crystal; space group; case; theory; remark; result
Bi single atom + V_S(top) in free-standing 1H-NbS2 monolayer; -; as adsorbed, incident from above, supercell with 47 atoms in the sheet; rev-vdW-DF2; -; work function of the atom-bearing side 5.77 eV
an isolated pair of neutral Ni and Se atoms; -; lowest electronic state found, relative to the separate atoms; scalar-relativistic r²SCAN; not checked against measurements; "interatomic potential energy U(r) at r = 0.6 Å 835.3 eV; interatomic potential energy U(r) at r = 0.7 Å 482.6 eV; interatomic potential energy U(r) at r = 0.8 Å 284.0 eV; interatomic potential energy U(r) at r = 0.9 Å 164.5 eV; interatomic potential energy U(r) at r = 1 Å 96.81 eV; interatomic potential energy U(r) at r = 1.1 Å 57.90 eV"
NH3–MoSi2(110) adsorption system (tetragonal substrate, molybdenum/silicon surface termination); -; -; detailed balance with unit sticking on optB88-vdW//rev-vdW-DF2; the same calculation in rev-vdW-DF2 missed its lab check on binding energies; "log10 k_des (s⁻¹) at 200 °C 3.8; log10 k_des (s⁻¹) at 300 °C 5.7; log10 k_des (s⁻¹) at 400 °C 7.1"
Mg (single atom) / free-standing pristine 1L 1H-WSe2; -; as adsorbed, periodic sheet model with 81 atoms; r²SCAN+rVV10; -; "energy of the highest occupied state referenced to the atom-side vacuum level -4.50 eV; lowest unoccupied level relative to vacuum on the atom side -3.62 eV"
HCl-treated amorphous Al2O3 (bare before treatment, 2.7 HCl/nm² adsorbed); -; lateral cell area of 1.11 nm²; r²SCAN+rVV10; "a rebuilt layer, which a real surface needn't reach; one patch of a glass that a learned potential made"; total number of ruptured back bonds in the cell 1
reaction CdBr⁺(g) → Cd⁺(g) + Br(g); -; -; ωB97M-V//ωB97X-D3(BJ); not checked against measurements; dissociation energy (T = 0 K) 1.94 eV
thermal ALD of Rh on Rh(111) from Rh(acac)(CO)2, then NH3; -; doses: 10 Pa for 2 s then 100 Pa for 10 s, with 5 s purges, acac: acetylacetonate; a mean-field microkinetic model on r²SCAN+rVV10//rev-vdW-DF2 (worse than guessing on published processes); "this model missed its lab check; the model has no sink for the precursor's carbon, so any that stays limits growth; saturation is unsure, as dense layers rebuild the surface; the slab's lower magnetic state isn't used; no growth of Rh, with solid C favoured; that may be false, as this functional puts deposition too far uphill"; "net GPC (Rh, 100 °C) 0.00 atoms/nm²; net GPC (Rh, 200 °C) 0.00 atoms/nm²"
the gas-phase reaction InMe2(NHiPr) → InMe2 + NHiPr; -; -; ωB97M(2)//PBE0-D3(BJ); not checked against measurements; enthalpy of bond dissociation at 298 K 302.4 kJ mol⁻¹
the gas-phase reaction Y(NEt2)3 → Y(NHEt)(NEt2)2 + C2H4; -; -; CCSD(T)//PBE0-D3(BJ); not checked against measurements; ΔrH(298 K) 82.6 kJ mol⁻¹
InGaZnO4 in the amorphous state; -; "O atom (neighbours Zn at 2.05 Å (which has 5 O), In at 2.12 Å (5 O), In at 2.18 Å (5 O), In at 2.27 Å (5 O); 2.72 Å from the defect) at an O vacancy holding one H (charge +1; as H on metal; the missing O was bonded to 3 In and 1 Zn; nearest metals In at 2.1 Å, In at 2.3 Å, In at 2.4 Å, Zn at 2.4 Å and Zn at 3.0 Å)"; LAK ΔSCF on r²SCAN geometries; "not checked against measurements; a learned potential made the glass; without the cell's charged background, about 0.2 eV higher per unit of positive charge"; O 1s XPS binding energy shift vs. the mean over O atoms in the defect-free film -0.03 eV
near-interface Si_C in SiO2/4H-SiC (polar faces); -; z = 0.4 Å on the 4H-SiC side of interface 2 (C-face (000-1) 4H-SiC against SiO2), bonded to 4 Si atoms; HSE06; "one site in one model; includes a wider rearrangement of the stack; this method missed its lab check"; spacing of the (q/q−1) and (q+1/q) charge transition levels, U_eff = ε(q/q−1) − ε(q+1/q), at q = +1 1.43 eV
CuAl2; #140; free-standing 0.57 nm thick (110) film, 5-layer slab, Al-terminated on both sides, outermost Al–Al interlayer spacing 1.35 Å before relaxation, ordered F adlayer on the top surface at 4.9 atoms/nm²; r2SCAN; -; Fermi-level DOS normalized per conductor atom 0.404 states/(eV atom)
incoming O atom adsorbed on Ir(111) with 1.9 CH2CHCH2 per nm² already on the surface; -; simulation cell of 1.03 nm² in the surface plane; rev-vdW-DF2; -; smallest bond length between O of the adsorbate and Ir of the surface 2.05 Å
second transition state in the aqueous cleavage of the Si-Ge bond of Si(GeH3)(OH)2-GeH3 (a cluster model of SiGe) by two HF; -; "3 further explicit waters, etchant at 1 mol/L, its parts already together, associative path; at this point: Si-Ge breaks"; B3LYP-D4/C-PCM; -; "Si–Ge distance to the leaving group 3.265 Å; modulus of the imaginary frequency ωi 52 1/cm"
gaseous ReCl3; -; name: rhenium trichloride; ωB97M-V without VV10//ωB97X-D3(BJ); -; μ 0.92 D
a free-standing (111) film of 5 cation layers cut from polar orthorhombic (Pca21) ZrO2; -; polar axis c, 1×2 cell, with 1 × (O²⁻ added on the positive face and O²⁻ taken off on the negative face) per 92 Å² cell; r²SCAN+rVV10; not checked against measurements; "relative change in interlayer spacing from the bulk value for cation layers 1 and 2 (layer 1 at the positive face of the polarisation) -0.7 %; relative change in interlayer spacing from the bulk value for cation layers 2 and 3 (layer 1 at the positive face of the polarisation) -0.2 %; relative change in interlayer spacing from the bulk value for cation layers 3 and 4 (layer 1 at the positive face of the polarisation) 0.1 %; relative change in interlayer spacing from the bulk value for cation layers 4 and 5 (layer 1 at the positive face of the polarisation) -0.1 %"
O vacancy with added S near the amorphous Al2O3/amorphous InGaZnO4 interface; -; 0.2 Å deep in a-InGaZnO4, measured from interface 1; HISS; "one site in one model; not checked against measurements"; "dissociation energy for release of a free S atom, defect charge q = +1 in both initial and final states 2.70 eV; dissociation energy for release of a free S atom, defect charge q = 0 in both initial and final states 3.38 eV; energy required to remove the S atom to a free atom, with the Fermi level at the CBM of amorphous InGaZnO4 3.38 eV"
Al; #225; free-standing 0.69 nm thick (111) film, 3 atomic layers thick, top surface covered by an ordered chlorine overlayer at 7.3 atoms nm⁻², T = 300 K, current ∥ [10-1]; r2SCAN; "not checked against measurements; partly reconstructed from the ideal cut; the adsorbed atoms are so close that they probably repel and overlap"; "width-normalized ballistic conductance 13.3 G₀/nm; G_ballistic/A 1.49 ×10¹⁵ S/m²; ballistic conductance per unit area normalised by its bulk value 1.09; CRTA conductivity divided by the bulk value at identical τ 0.941; G_bal/G_bal,clean along the same crystal direction 1.25"
α-quartz SiO2; #154; O-site C, charge -1, spin 1/2, about C1 symmetry, nucleus: O with 2 Si at 1.61 to 1.66 Å, 2.77 Å from the atom with the most spin; r²SCAN on HSE06 geometries; -; "quadrupolar coupling constant χ of oxygen-17 -4.55 MHz; Voronoi spin population of the atom 0.016 electrons"
GeS2 in the amorphous state; -; one He atom, most stable site in a single supercell, center 3.64 Å from the nearest unperturbed host atom, shortest guest–host distance d(He–S) = 3.65 Å; r²SCAN on r²SCAN+rVV10 geometries; "not checked against measurements; a learned potential made the glass"; dissolution energy (referenced to the free gas, negative if favorable) 0.00 eV
gas-phase electron–C2Cl4 collision process yielding the CCl2CCl⁺ fragment ion, a neutral Cl atom and 2 free electrons; -; parent molecule: tetrachloroethylene; r²SCAN-D4//ωB97X-D3(BJ); -; thermodynamic threshold (T = 0 K) 12.43 eV
gaseous NbF2; -; name: niobium difluoride; ωB97X-D3(BJ); -; "harm. freq. (mode 1/3, ascending) 78 1/cm; harm. freq. (mode 2/3, ascending) 642 1/cm; harm. freq. (mode 3/3, ascending) 677 1/cm"
pristine Cu(111); -; "H2 adsorbed on a full inhibitor layer of acetic acid (bound by AcOH → C2H3O2* + ½ H2; 6.7 per nm²), lateral cell area: 1.48 nm²"; r²SCAN+rVV10; -; "supercell dipole moment change due to adsorption, positive when the positive end points to the vacuum -0.05 e Å; Δφ on adsorption 0.07 eV; ΔZPE for adsorption 0.10 eV; harmonic-limit adsorption entropy at 250 °C, 1 bar -97 J/(mol K)"
an extra Bi atom in fluorosilicate glass (SiOF) with 7% F; -; charge 0, mean over cells; r2SCAN; the glass is a bond-switching model; "Bader atomic charge of Bi at the migration starting point 0.14 e; net spin moment at the initial site of the migration path 3 Bohr magnetons; minimum Bi–neighbour separation at the beginning of the migration path 3.21 Å; glass strain energy at the initial minimum of the migration path 0.06 eV"